Calculated properties

InMg8Ni2 [C2/m, no. 12]; DFT (r2SCAN); formation energy -0.04 eV per atom